First-principles data

HfTaNbC3 (Imm2); BEEF-vdW (remark: doubtful: it includes the strain energy of another functional's geometry); heat of formation -0.77 eV/atom